Calculated properties

Compound  System  Theory  Remark  Initial-state Ge 2p BE with the defect minus that without it, for one atom 3.9 Å from the defect center [eV]  Initial-state Ge 2p BE with the defect minus that without it, for one atom 4.1 Å from the defect center [eV]  Initial-state Si 2p BE with the defect minus that without it, for one atom 4.1 Å from the defect center [eV]
fully strained Si0.5Ge0.5 on Si(001)  interstitial H (charge +1; at the interface; nearest its centre are H at 0.0 Å, Si at 1.6 Å and Ge at 1.7 Å) in a stack  PBEsol on HSE06 geometries  atoms' shifts narrowly missed their lab check; one small model of the interface  0.25  0.24  0.25